Calculated properties

## amorphous InGaZnO4 (cooled at 270 K/ps), O atom (bonded to 1 In and 3 Zn; 3.37 Å from the defect) at interstitial H (charge -1; as H on metal; nearest metals Zn at 1.7 Å, In at 1.8 Å, Ga at 2.5 Å, Zn at 3.3 Å and Zn at 3.3 Å)
LAK on r2SCAN geometries results
remark: such values missed their lab check; a learned potential made the glass; usually not the lowest form at this charge
quadrupole coupling C_Q of ¹⁷O: 2.27 MHz